Relaxed structures from a DFT study of Cr on Re's site at the I2 stacking fault on (0001) in Re (P63/mmc)

They can include metastable forms and reference structures, such as a clean host or a free molecule. Learned potentials proposed many of the starting structures, and made any amorphous part.

A guest at one site (CrRe143, net moment 1.9 μB), relaxed in r2SCAN:
144
Lattice="8.2762 -4.7783 0 0 9.5565 0 -1.3794 -0.7964 26.7764" pbc="T T T"
Re 6.899 -3.996 2.228
Re 2.762 -1.582 2.229
Re 5.521 -1.598 2.226
Cr 1.374 0.793 2.218
Re 4.128 0.783 2.228
Re 6.894 0.794 2.228
Re 0.01 3.183 2.229
Re 2.742 3.183 2.228
Re 5.507 3.18 2.226
Re 1.376 5.58 2.226
Re 4.134 5.574 2.228
Re -0.011 7.973 2.228
Re 4.142 -2.386 4.454
Re 6.898 -2.389 4.453
Re 0.012 0.007 4.457
Re 2.749 0.008 4.457
Re 5.519 -0.002 4.454
Re 1.381 2.377 4.457
Re 4.141 2.391 4.454
Re 6.896 2.391 4.454
Re 0.004 4.78 4.454
Re 2.758 4.78 4.454
Re 5.519 4.776 4.454
Re 1.381 7.168 4.453
Re 6.896 -3.985 6.675
Re 2.757 -1.592 6.674
Re 5.518 -1.596 6.694
Re 1.377 0.795 6.731
Re 4.134 0.793 6.675
Re 6.895 0.795 6.684
Re 0 3.183 6.674
Re 2.754 3.183 6.675
Re 5.512 3.182 6.695
Re 1.377 5.577 6.694
Re 4.136 5.574 6.684
Re -0.003 7.965 6.675
Re 4.138 -2.389 8.906
Re 6.9 -2.388 8.906
Re -0.001 0 8.91
Re 2.764 0 8.91
Re 5.519 0.004 8.906
Re 1.382 2.394 8.91
Re 4.14 2.39 8.906
Re 6.902 2.39 8.906
Re 0.001 4.778 8.906
Re 2.763 4.778 8.906
Re 5.52 4.782 8.906
Re 1.382 7.17 8.906
Re 5.517 -1.592 11.148
Re 1.379 0.796 11.142
Re 5.518 3.186 11.148
Re 1.379 5.574 11.148
Re 6.895 -3.982 11.161
Re 2.759 -1.594 11.162
Re 4.139 0.797 11.161
Re 6.897 0.796 11.157
Re -0.001 3.186 11.162
Re 2.76 3.186 11.161
Re 4.137 5.575 11.157
Re -0.001 7.963 11.161
Re 5.517 -3.184 13.376
Re 1.379 -0.795 13.376
Re 4.14 -0.796 13.377
Re 6.896 -0.797 13.377
Re 0.001 1.592 13.376
Re 2.759 1.593 13.378
Re 5.519 1.594 13.376
Re 1.381 3.983 13.377
Re 4.14 3.983 13.376
Re 6.896 3.981 13.378
Re 0.001 6.37 13.376
Re 2.758 6.371 13.377
Re 4.136 -2.391 15.625
Re 6.895 -2.391 15.629
Re -0.002 -0.001 15.624
Re 2.757 -0.002 15.63
Re 5.515 -0.001 15.628
Re 1.377 2.389 15.63
Re 4.136 2.388 15.625
Re 6.895 2.388 15.63
Re -0.002 4.777 15.625
Re 2.757 4.777 15.628
Re 5.515 4.777 15.63
Re 1.377 7.167 15.629
Re 5.519 -3.184 17.846
Re 1.381 -0.794 17.844
Re 4.141 -0.796 17.846
Re 6.9 -0.795 17.844
Re 0.003 1.593 17.844
Re 2.761 1.594 17.844
Re 5.519 1.594 17.845
Re 1.381 3.984 17.846
Re 4.14 3.982 17.845
Re 6.899 3.983 17.843
Re 0.003 6.372 17.846
Re 2.762 6.373 17.844
Re 4.136 -2.39 20.089
Re 6.895 -2.39 20.079
Re -0.002 -0.001 20.096
Re 2.758 0 20.078
Re 5.516 -0.001 20.082
Re 1.379 2.389 20.078
Re 4.136 2.388 20.089
Re 6.895 2.388 20.078
Re -0.002 4.777 20.089
Re 2.757 4.778 20.082
Re 5.516 4.777 20.078
Re 1.377 7.166 20.079
Re 5.521 -3.184 22.308
Re 1.384 -0.796 22.306
Re 4.141 -0.793 22.309
Re 6.898 -0.796 22.311
Re 0.003 1.597 22.306
Re 2.761 1.594 22.31
Re 5.522 1.594 22.309
Re 1.384 3.982 22.309
Re 4.142 3.986 22.309
Re 6.897 3.982 22.308
Re 0.003 6.373 22.308
Re 2.76 6.372 22.311
Re 4.137 -2.392 24.54
Re -0.003 -0.002 24.512
Re 5.515 -0.002 24.547
Re 4.133 2.386 24.54
Re -0.003 4.779 24.54
Re 2.756 4.777 24.547
Re 6.895 -2.392 24.555
Re 2.754 -0.003 24.556
Re 1.374 2.386 24.556
Re 6.894 2.39 24.556
Re 5.516 4.775 24.556
Re 1.376 7.168 24.555
Re 2.764 -3.183 26.77
Re 5.522 -3.185 26.772
Re -1.37 -0.791 26.765
Re 1.375 -0.789 26.765
Re 4.142 -0.798 26.771
Re 0.004 1.585 26.765
Re 2.761 1.594 26.771
Re 5.518 1.594 26.771
Re -1.375 3.985 26.77
Re 1.38 3.986 26.771
Re 4.14 3.981 26.771
Re 0.003 6.374 26.772

A guest at one site (CrRe143, net moment 1.4 μB), relaxed in r2SCAN:
144
Lattice="8.2762 -4.7783 0 0 9.5565 0 -1.3794 -0.7964 26.7764" pbc="T T T"
Re 6.894 -3.983 2.22
Re 2.756 -1.594 2.22
Re 5.515 -1.594 2.243
Re 1.377 0.795 2.248
Re 4.135 0.795 2.22
Re 6.894 0.795 2.222
Re -0.003 3.184 2.22
Re 2.756 3.184 2.22
Re 5.515 3.184 2.243
Re 1.377 5.573 2.243
Re 4.135 5.573 2.222
Re -0.002 7.962 2.22
Re 4.135 -2.389 4.459
Re 6.9 -2.389 4.458
Re -0.001 -0.001 4.456
Re 2.764 0 4.456
Re 5.518 0.005 4.458
Re 1.382 2.394 4.456
Re 4.138 2.389 4.458
Re 6.903 2.39 4.459
Re -0.001 4.776 4.459
Re 2.764 4.776 4.458
Re 5.521 4.784 4.459
Re 1.381 7.171 4.458
Re 6.897 -3.984 6.708
Re 2.757 -1.592 6.708
Re 5.516 -1.595 6.674
Re 1.377 0.795 6.666
Re 4.134 0.794 6.708
Re 6.895 0.795 6.698
Re 0 3.183 6.708
Re 2.755 3.183 6.708
Re 5.515 3.184 6.674
Re 1.377 5.574 6.674
Re 4.136 5.573 6.698
Re -0.001 7.965 6.708
Re 4.146 -2.387 8.911
Re 6.898 -2.387 8.914
Re 0.014 0.008 8.917
Re 2.749 0.008 8.917
Re 5.522 -0.003 8.91
Re 1.382 2.377 8.917
Re 4.142 2.391 8.913
Re 6.895 2.391 8.91
Re 0.006 4.784 8.911
Re 2.758 4.784 8.91
Re 5.518 4.775 8.91
Re 1.382 7.167 8.914
Re 6.9 -3.983 11.149
Re 2.757 -1.59 11.149
Re 4.134 0.796 11.149
Re 0.001 3.183 11.149
Re 2.756 3.182 11.149
Re 0.001 7.967 11.149
Re 5.518 -1.594 11.169
Cr 1.379 0.796 11.18
Re 6.896 0.796 11.152
Re 5.515 3.184 11.169
Re 1.379 5.576 11.169
Re 4.137 5.575 11.152
Re 5.512 -3.184 13.378
Re 1.38 -0.799 13.377
Re 4.131 -0.791 13.373
Re 6.893 -0.794 13.378
Re -0.002 1.594 13.377
Re 2.761 1.594 13.377
Re 5.523 1.594 13.378
Re 1.38 3.973 13.373
Re 4.142 3.986 13.378
Re 6.905 3.987 13.373
Re -0.001 6.366 13.378
Re 2.759 6.366 13.378
Re 4.136 -2.39 15.617
Re 6.898 -2.392 15.617
Re -0.001 -0.001 15.621
Re 2.754 -0.001 15.626
Re 5.514 -0.003 15.621
Re 1.377 2.386 15.626
Re 4.132 2.385 15.613
Re 6.894 2.389 15.622
Re -0.002 4.777 15.617
Re 2.755 4.776 15.621
Re 5.516 4.776 15.622
Re 1.377 7.17 15.617
Re 5.518 -3.184 17.843
Re 1.381 -0.795 17.846
Re 4.141 -0.797 17.846
Re 6.9 -0.795 17.843
Re 0.002 1.593 17.846
Re 2.761 1.594 17.846
Re 5.519 1.594 17.843
Re 1.381 3.985 17.846
Re 4.14 3.982 17.843
Re 6.899 3.983 17.845
Re 0.002 6.371 17.843
Re 2.762 6.373 17.843
Re 4.136 -2.39 20.083
Re 6.894 -2.39 20.073
Re -0.002 -0.001 20.084
Re 2.757 -0.001 20.072
Re 5.516 -0.001 20.073
Re 1.378 2.388 20.072
Re 4.138 2.389 20.084
Re 6.895 2.388 20.072
Re -0.002 4.777 20.083
Re 2.757 4.777 20.073
Re 5.516 4.778 20.072
Re 1.378 7.165 20.073
Re 5.521 -3.185 22.308
Re 1.384 -0.796 22.309
Re 4.141 -0.793 22.308
Re 6.898 -0.796 22.309
Re 0.003 1.596 22.309
Re 2.76 1.594 22.308
Re 5.522 1.594 22.308
Re 1.384 3.983 22.308
Re 4.141 3.985 22.308
Re 6.898 3.983 22.309
Re 0.003 6.374 22.308
Re 2.76 6.372 22.309
Re 4.135 -2.391 24.53
Re 6.894 -2.391 24.546
Re -0.003 -0.002 24.529
Re 2.756 -0.002 24.546
Re 5.515 -0.002 24.545
Re 1.377 2.387 24.546
Re 4.136 2.388 24.529
Re 6.894 2.387 24.546
Re -0.003 4.777 24.53
Re 2.756 4.777 24.545
Re 5.514 4.777 24.546
Re 1.377 7.166 24.546
Re 2.764 -3.182 26.771
Re 5.518 -3.183 26.772
Re -1.374 -0.793 26.77
Re 1.381 -0.793 26.771
Re 4.142 -0.797 26.772
Re 0.003 1.592 26.771
Re 2.764 1.596 26.771
Re 5.518 1.595 26.771
Re -1.374 3.985 26.771
Re 1.381 3.985 26.772
Re 4.141 3.981 26.771
Re 0.003 6.371 26.772

A guest at one site (CrRe143, net moment 2 μB), relaxed in r2SCAN:
144
Lattice="8.2762 -4.7783 0 0 9.5565 0 -1.3794 -0.7964 26.7764" pbc="T T T"
Re 4.141 -2.388 0.013
Re 0.003 0.002 0.02
Re 4.14 2.39 0.013
Re 0.002 4.781 0.013
Re 6.889 -3.981 2.226
Re 2.753 -1.593 2.229
Re 5.519 -1.593 2.23
Re 1.382 0.798 2.226
Re 4.135 0.79 2.229
Re 6.891 0.798 2.228
Re -0.003 3.181 2.229
Re 2.752 3.185 2.229
Re 5.517 3.185 2.23
Re 1.38 5.576 2.23
Re 4.136 5.569 2.228
Re -0.003 7.957 2.226
Re 4.137 -2.386 4.441
Re 0.001 0.001 4.399
Re 4.143 2.392 4.441
Re 0.002 4.776 4.441
Re 6.899 -2.391 4.475
Re 2.758 0.002 4.475
Re 5.519 0.002 4.464
Re 1.381 2.387 4.475
Re 6.902 2.392 4.475
Re 2.761 4.779 4.464
Re 5.523 4.781 4.475
Re 1.379 7.17 4.475
Re 6.909 -3.991 6.692
Re 2.762 -1.596 6.692
Re 5.513 -1.596 6.689
Re 1.363 0.787 6.693
Re 4.136 0.798 6.689
Re 6.898 0.794 6.69
Re -0.001 3.19 6.692
Re 2.759 3.183 6.689
Re 5.51 3.181 6.691
Re 1.374 5.573 6.689
Re 4.137 5.576 6.69
Re -0.002 7.979 6.692
Re 4.137 -2.385 8.916
Re 6.894 -2.397 8.9
Re 2.757 0.012 8.9
Re 5.521 0.002 8.905
Re 1.389 2.381 8.9
Re 4.145 2.393 8.916
Re 6.911 2.391 8.899
Re 0.003 4.776 8.916
Re 2.762 4.78 8.905
Re 5.527 4.79 8.899
Re 1.371 7.168 8.9
Cr 0.004 0.003 8.953
Re 6.893 -3.98 11.166
Re 2.751 -1.588 11.154
Re 5.514 -1.592 11.154
Re 1.384 0.799 11.166
Re 4.141 0.798 11.154
Re 6.897 0.793 11.153
Re 0.001 3.176 11.154
Re 2.762 3.187 11.154
Re 5.524 3.19 11.154
Re 1.379 5.571 11.154
Re 4.135 5.577 11.153
Re 0 7.96 11.166
Re 5.518 -3.186 13.372
Re 1.383 -0.798 13.387
Re 4.138 -0.798 13.373
Re 6.899 -0.796 13.366
Re 0 1.597 13.387
Re 2.758 1.593 13.366
Re 5.517 1.594 13.373
Re 1.378 3.983 13.373
Re 4.139 3.981 13.373
Re 6.894 3.98 13.379
Re 0 6.372 13.372
Re 2.76 6.373 13.366
Re 4.135 -2.392 15.626
Re 6.894 -2.389 15.626
Re -0.003 -0.002 15.629
Re 2.756 0 15.626
Re 5.516 -0.002 15.627
Re 1.379 2.387 15.626
Re 4.134 2.387 15.626
Re 6.895 2.389 15.626
Re -0.004 4.777 15.626
Re 2.756 4.778 15.627
Re 5.516 4.776 15.626
Re 1.378 7.165 15.626
Re 5.52 -3.185 17.838
Re 1.381 -0.795 17.838
Re 4.141 -0.796 17.839
Re 0.002 1.594 17.838
Re 5.518 1.594 17.837
Re 1.381 3.984 17.839
Re 4.139 3.982 17.837
Re 0.002 6.373 17.838
Re 6.899 -0.795 17.852
Re 2.76 1.594 17.854
Re 6.898 3.983 17.854
Re 2.761 6.372 17.852
Re 4.138 -2.389 20.081
Re 6.895 -2.393 20.08
Re 0 0 20.079
Re 2.756 -0.004 20.08
Re 5.513 0 20.08
Re 1.375 2.389 20.08
Re 4.139 2.389 20.081
Re 6.895 2.386 20.08
Re 0 4.778 20.081
Re 2.757 4.775 20.08
Re 5.514 4.778 20.08
Re 1.375 7.167 20.08
Re 5.52 -3.185 22.315
Re 1.382 -0.795 22.316
Re 4.141 -0.795 22.313
Re 6.899 -0.795 22.294
Re 0.003 1.594 22.316
Re 2.761 1.594 22.293
Re 5.52 1.594 22.315
Re 1.382 3.983 22.313
Re 4.14 3.983 22.315
Re 6.899 3.983 22.29
Re 0.002 6.373 22.315
Re 2.761 6.372 22.294
Re 4.132 -2.393 24.542
Re 6.894 -2.388 24.542
Re -0.005 -0.003 24.543
Re 2.756 0.001 24.542
Re 5.517 -0.004 24.543
Re 1.379 2.386 24.542
Re 4.132 2.385 24.542
Re 6.893 2.39 24.543
Re -0.006 4.775 24.542
Re 2.755 4.779 24.543
Re 5.517 4.775 24.543
Re 1.379 7.164 24.542
Re 5.521 -3.183 26.76
Re 1.383 -0.795 26.759
Re 4.141 -0.795 26.766
Re 0.002 1.595 26.759
Re 5.519 1.595 26.759
Re 1.382 3.984 26.766
Re 4.14 3.982 26.759
Re 0.004 6.373 26.76

A guest at one site (CrRe143, net moment 1.9 μB), relaxed in r2SCAN:
144
Lattice="8.2762 -4.7783 0 0 9.5565 0 -1.3794 -0.7964 26.7764" pbc="T T T"
Re 6.896 -3.985 2.243
Re 2.756 -1.592 2.243
Re 5.517 -1.595 2.22
Re 1.376 0.794 2.192
Re 4.134 0.794 2.243
Re 6.894 0.795 2.235
Re -0.001 3.183 2.243
Re 2.754 3.183 2.243
Re 5.513 3.183 2.219
Re 1.377 5.575 2.22
Re 4.135 5.573 2.235
Re -0.003 7.964 2.243
Re 0.01 0.006 4.449
Re 2.752 0.007 4.449
Re 1.382 2.38 4.449
Re 4.143 -2.387 4.456
Re 6.899 -2.389 4.458
Re 5.52 -0.003 4.456
Re 4.14 2.39 4.458
Re 6.895 2.391 4.456
Re 0.004 4.781 4.456
Re 2.758 4.782 4.456
Re 5.518 4.776 4.456
Re 1.381 7.169 4.458
Re 6.9 -3.994 6.688
Re 2.762 -1.583 6.688
Re 5.522 -1.598 6.696
Cr 1.375 0.794 6.679
Re 4.128 0.784 6.688
Re 6.894 0.795 6.687
Re 0.01 3.183 6.688
Re 2.744 3.183 6.688
Re 5.508 3.18 6.696
Re 1.377 5.581 6.696
Re 4.135 5.573 6.687
Re -0.008 7.973 6.688
Re 4.141 -2.386 8.906
Re 6.901 -2.389 8.907
Re 0.013 0.007 8.911
Re 2.751 0.008 8.913
Re 5.519 0 8.906
Re 1.382 2.378 8.913
Re 4.139 2.39 8.908
Re 6.898 2.392 8.906
Re 0.004 4.779 8.906
Re 2.76 4.78 8.906
Re 5.52 4.778 8.906
Re 1.382 7.171 8.907
Re 6.9 -3.983 11.146
Re 2.758 -1.589 11.146
Re 4.134 0.795 11.146
Re 0.003 3.183 11.146
Re 2.756 3.183 11.146
Re 0 7.967 11.146
Re 5.521 -1.595 11.156
Re 1.379 0.796 11.192
Re 6.897 0.796 11.155
Re 5.513 3.183 11.156
Re 1.379 5.579 11.156
Re 4.138 5.575 11.155
Re 5.518 -3.186 13.376
Re 1.379 -0.799 13.378
Re 4.14 -0.797 13.375
Re 6.898 -0.796 13.375
Re -0.002 1.594 13.378
Re 2.762 1.595 13.379
Re 5.517 1.592 13.376
Re 1.38 3.983 13.375
Re 4.138 3.982 13.376
Re 6.896 3.981 13.374
Re 0 6.372 13.376
Re 2.76 6.372 13.375
Re 4.135 -2.391 15.629
Re 6.893 -2.389 15.627
Re -0.002 -0.001 15.629
Re 2.756 -0.001 15.623
Re 5.515 -0.002 15.624
Re 1.377 2.388 15.623
Re 4.137 2.389 15.631
Re 6.894 2.388 15.624
Re -0.003 4.777 15.629
Re 2.756 4.777 15.624
Re 5.515 4.777 15.624
Re 1.377 7.164 15.627
Re 5.52 -3.185 17.843
Re 1.382 -0.796 17.844
Re 4.14 -0.794 17.844
Re 6.899 -0.796 17.845
Re 0.002 1.595 17.844
Re 2.76 1.594 17.845
Re 5.52 1.593 17.843
Re 1.382 3.983 17.844
Re 4.14 3.984 17.843
Re 6.898 3.983 17.845
Re 0.002 6.373 17.843
Re 2.76 6.372 17.845
Re 4.137 -2.39 20.075
Re 6.896 -2.391 20.085
Re -0.002 -0.001 20.073
Re 2.757 -0.001 20.085
Re 5.516 -0.002 20.083
Re 1.378 2.388 20.085
Re 4.137 2.388 20.074
Re 6.895 2.388 20.085
Re -0.002 4.778 20.075
Re 2.756 4.778 20.083
Re 5.516 4.777 20.085
Re 1.378 7.167 20.085
Re 5.519 -3.183 22.309
Re 1.381 -0.794 22.307
Re 4.142 -0.796 22.309
Re 6.901 -0.794 22.308
Re 0.003 1.593 22.307
Re 2.763 1.595 22.306
Re 5.518 1.595 22.308
Re 1.381 3.985 22.309
Re 4.14 3.982 22.308
Re 6.901 3.984 22.306
Re 0.003 6.371 22.309
Re 2.763 6.374 22.308
Re 6.894 -2.391 24.538
Re 2.756 -0.001 24.537
Re 5.515 -0.002 24.54
Re 1.378 2.387 24.537
Re 6.894 2.387 24.537
Re 2.756 4.777 24.54
Re 5.514 4.777 24.537
Re 1.376 7.165 24.538
Re 4.135 -2.391 24.555
Re -0.003 -0.002 24.562
Re 4.136 2.388 24.555
Re -0.003 4.776 24.555
Re 2.759 -3.185 26.772
Re 5.522 -3.185 26.77
Re -1.379 -0.796 26.768
Re 1.386 -0.796 26.768
Re 4.141 -0.792 26.771
Re 0.003 1.598 26.768
Re 2.76 1.594 26.771
Re 5.523 1.594 26.771
Re -1.379 3.982 26.772
Re 1.385 3.982 26.771
Re 4.142 3.986 26.771
Re 0.003 6.374 26.77

A guest at one site (CrRe143, net moment 2 μB), relaxed in r2SCAN:
144
Lattice="8.2762 -4.7783 0 0 9.5565 0 -1.3794 -0.7964 26.7764" pbc="T T T"
Cr 0.005 0.003 0.006
Re 4.149 2.395 -0.003
Re 6.901 -3.988 2.232
Re 2.754 -1.593 2.224
Re 5.513 -1.595 2.227
Re 1.371 0.791 2.232
Re 4.137 0.797 2.226
Re 6.896 0.793 2.226
Re -0.003 3.182 2.224
Re 2.758 3.184 2.226
Re 5.515 3.184 2.226
Re 1.375 5.572 2.227
Re 4.135 5.575 2.226
Re -0.003 7.971 2.232
Re 6.899 -2.39 4.443
Re 2.759 0.002 4.442
Re 1.381 2.388 4.442
Re 6.901 2.391 4.443
Re 5.521 4.78 4.443
Re 1.38 7.17 4.443
Re 4.138 -2.387 4.453
Re 0.001 0.001 4.481
Re 5.519 0.001 4.451
Re 4.142 2.391 4.454
Re 0.002 4.777 4.453
Re 2.76 4.779 4.451
Re 6.893 -3.982 6.692
Re 2.757 -1.594 6.69
Re 5.517 -1.594 6.688
Re 1.379 0.796 6.69
Re 4.136 0.793 6.689
Re 6.894 0.797 6.689
Re -0.002 3.185 6.69
Re 2.755 3.185 6.689
Re 5.515 3.184 6.688
Re 1.378 5.575 6.688
Re 4.137 5.572 6.689
Re -0.002 7.961 6.692
Re 4.141 -2.388 8.903
Re 6.899 -2.387 8.907
Re 0.002 0.001 8.896
Re 2.761 0.001 8.908
Re 5.52 0.001 8.906
Re 1.382 2.391 8.908
Re 4.14 2.39 8.902
Re 6.898 2.39 8.908
Re 0.002 4.78 8.903
Re 2.761 4.78 8.906
Re 5.519 4.779 8.908
Re 1.383 7.168 8.907
Re 6.897 -3.982 11.158
Re 2.759 -1.592 11.157
Re 5.517 -1.594 11.158
Re 1.379 0.796 11.159
Re 4.138 0.796 11.157
Re 6.896 0.797 11.158
Re 0 3.185 11.157
Re 2.758 3.186 11.157
Re 5.515 3.184 11.158
Re 1.378 5.574 11.158
Re 4.138 5.574 11.158
Re 0 7.963 11.158
Re 5.518 -3.187 13.381
Re 1.38 -0.796 13.381
Re 4.138 -0.797 13.379
Re 6.897 -0.797 13.371
Re 0 1.593 13.381
Re 2.759 1.593 13.372
Re 5.518 1.593 13.381
Re 1.379 3.982 13.379
Re 4.138 3.982 13.381
Re 6.896 3.981 13.369
Re -0.001 6.372 13.381
Re 2.758 6.371 13.371
Re 4.134 -2.392 15.628
Re 6.894 -2.389 15.627
Re -0.004 -0.002 15.627
Re 2.756 0 15.628
Re 5.516 -0.003 15.628
Re 1.378 2.387 15.628
Re 4.133 2.386 15.627
Re 6.894 2.389 15.627
Re -0.004 4.776 15.628
Re 2.756 4.778 15.628
Re 5.516 4.776 15.627
Re 1.378 7.165 15.627
Re 5.52 -3.184 17.84
Re 1.382 -0.796 17.839
Re 4.14 -0.796 17.844
Re 0.002 1.594 17.839
Re 5.518 1.594 17.839
Re 1.381 3.983 17.844
Re 4.14 3.982 17.839
Re 0.003 6.373 17.84
Re 6.899 -0.795 17.858
Re 2.76 1.594 17.857
Re 6.899 3.983 17.866
Re 2.761 6.372 17.858
Re 4.139 -2.389 20.083
Re 6.894 -2.392 20.082
Re 0.002 0.001 20.08
Re 2.756 -0.004 20.082
Re 5.513 0.001 20.082
Re 1.374 2.389 20.082
Re 4.138 2.389 20.083
Re 6.895 2.384 20.079
Re 0 4.779 20.083
Re 2.757 4.774 20.082
Re 5.512 4.779 20.079
Re 1.375 7.167 20.082
Re 5.521 -3.186 22.325
Re 1.38 -0.793 22.325
Re 4.141 -0.795 22.316
Re 6.899 -0.798 22.3
Re 0.003 1.592 22.325
Re 2.764 1.596 22.3
Re 5.523 1.595 22.325
Re 1.382 3.983 22.316
Re 4.143 3.985 22.325
Re 6.899 3.983 22.265
Re 0.001 6.374 22.325
Re 2.758 6.374 22.3
Re 4.133 -2.393 24.541
Re 6.894 -2.39 24.545
Re -0.013 -0.007 24.541
Re 2.757 0.001 24.543
Re 5.517 -0.004 24.543
Re 1.38 2.387 24.543
Re 4.133 2.386 24.542
Re 6.893 2.401 24.541
Re -0.006 4.776 24.541
Re 2.756 4.78 24.543
Re 5.526 4.769 24.541
Re 1.377 7.166 24.545
Re 2.756 -3.18 26.773
Re 5.515 -3.196 26.767
Re 1.377 -0.782 26.767
Re 4.142 -0.795 26.768
Re 0.011 1.584 26.767
Re 5.535 1.595 26.767
Re -1.376 3.977 26.773
Re 1.382 3.985 26.768
Re 4.148 3.996 26.767
Re -0.01 6.374 26.767
